Q: What does r²SCAN give for a substrate-free layer, 0.69 nm thick, parallel to the (112) plane of TiAl$_{3}$ (I4/mmm) (D022 structure, 3 atomic layers, 300 K, current along [1-10]) (remark: not checked against measurements; magnetic here, unlike the bulk, perhaps spuriously; functionals differ widely on its moments)?
A: The ballistic conductance per width (Fermi level shifted by -0.2 eV) is 4.35 G₀/nm, the ballistic conductance per width (Fermi level shifted by -0.1 eV) is 3.50 G₀/nm, the ballistic conductance per width (Fermi level shifted by +0.1 eV) is 3.25 G₀/nm and the ballistic conductance per width (Fermi level shifted by +0.2 eV) is 3.57 G₀/nm.

Q: What does TASK give for an O vacancy near the interface of amorphous Al2O3 on amorphous SiO2 (0.1 Å into the amorphous SiO2 from interface 2, at a site bonded to 1 Al + 1 Si) (remark: one site in one model; a metastable level in HSE06; a nearby site is lower; a lower state of another sort isn't counted; includes a wider rearrangement of the stack; not converged with the cell's size; the same calculation in HSE06 missed its lab check)?
A: The transition level above valence band of amorphous Al2O3 (+2/+1) is 1.38 eV.

Q: What does r²SCAN+rVV10 give for Fe-doped, O-deficient tetragonal Hf$_{0.5}$Zr$_{0.5}$O$_{2}$ (P42/nmc) with Fe on 12.5% of cation sites and compensating vacancies on 3.12% of O sites (zero external stress, random alloy modelled by one Hf$_{14}$Zr$_{14}$Fe$_{4}$O$_{62}$ SQS) (remark: the tetragonal cell is distorted, and is tetragonal only on average)?
A: The effective coordination number of Fe is 4.3, the mean bond length of Fe is 1.940 Å, the effective coordination number of Hf is 6.6, the mean bond length of Hf is 2.126 Å, the effective coordination number of Zr is 6.8 and the mean bond length of Zr is 2.153 Å.

Task: estimate the scalar-relativistic Hartree-Fock result for an isolated pair of neutral Mn and Re atoms (lowest electronic state found, relative to the separate atoms) (remark: not checked against measurements).
Answer: interaction energy (0.7 Å apart) 694.0 eV, interaction energy (0.8 Å apart) 388.8 eV and interaction energy (0.9 Å apart) 225.9 eV